Computed values

Compound & Method & Activation barrier from the adsorbed reactant [eV] & Energy of the transition state relative to the gas-phase reactant [eV] \\
\hline
the reaction CH2CHCHCCH2* → CH2CCHCCH2* + H* on Mo(111) & RPBE//rev-vdW-DF2 & 0.58 & -1.56 \\